Simulation summary

- clean Ru(0001) vs. amorphous SiO2 with 4.1 OH/nm², initial uptake of tricarbonyl(1,3-cyclohexadiene)ruthenium after the inhibitor 3-hexyne (100 Pa; a full layer wherever it stays), precursor at 10 Pa: transition-state theory on optB88-vdW//r2SCAN+rVV10 (no better than guessing on published processes) (remark: r2SCAN+rVV10 missed its lab check on sticking probabilities; first steps on ideal surfaces, not a film's selectivity; one patch of a glass that a learned potential made; the limits are for a further step that takes 1 s or no time; the slab has a lower form; this approach missed its lab check on selectivity; uptake on Ru(0001) is rough; uptake on SiO2 may be too low) lower bound on the uptake rate on Ru(0001) relative to that on SiO2 at 150 °C, as log10 -19.5, lower bound on the uptake rate on Ru(0001) relative to that on SiO2 at 250 °C, as log10 -16.3, lower bound on the uptake rate on Ru(0001) relative to that on SiO2 at 350 °C, as log10 -15.1, upper bound of log_10(r_Ru(0001)/r_SiO2), r = uptake rate, at 150 °C -11.0, upper bound of log_10(r_Ru(0001)/r_SiO2), r = uptake rate, at 250 °C -7.8, upper bound of log_10(r_Ru(0001)/r_SiO2), r = uptake rate, at 350 °C -7.1